We ran DFT-LDA on Li<sub>2</sub>NbVF<sub>6</sub> (R3, rhombohedral) (sheared by +3.38% between the [0001] and [11-20] axes) (remark: doubtful) and found that its reciprocal of the direction-averaged inverse hole effective mass is 2.883 m_e, its E<sub>strained</sub> − E<sub>unstrained</sub> is 1.610 meV per atom and its σ<sub>shear</sub> is 1.531 GPa.
When Rb5Mn3O6 (I-42d) is calculated with PBE+U, the volume is 21.4 Å³/atom.
When HfPtNi<sub>2</sub>Si<sub>4</sub> (Pm, monoclinic) is calculated with revTPSS, the density of states within about 0.2 eV of the Fermi energy is 0.402 states/eV per atom.
When Zr2Ni (I4/mcm) is calculated with optB88-vdW, the lowest ω<sub>opt</sub>(Γ) (< 0 if imaginary) is 125.7 cm-1.
When chalcopyrite MgSiP<sub>2</sub> is calculated with GGA-PBE (remark: without LO-TO splitting), the top zone-centre optical mode is 465 cm-1.
We ran r²SCAN on PbV<sub>2</sub>O<sub>4</sub> (Cmmm, orthorhombic) and found that its maximum site-projected spin moment is 1.860 Bohr magnetons.
We ran r²SCAN on MnVO<sub>3</sub> (R3c, rhombohedral) (remark: doubtful: two programs disagree under PBEsol) and found that its volume is 10.2 Å³/atom.
When half-Heusler ScNiBi (F-43m, cubic) is calculated with r²SCAN, the VRH shear modulus G is 61.47 GPa, the modulus of elasticity (Hill average) is 153.0 GPa, the C<sub>11</sub> is 189.6 GPa, the C<sub>12</sub> is 54.74 GPa and the C<sub>44</sub> is 57.79 GPa.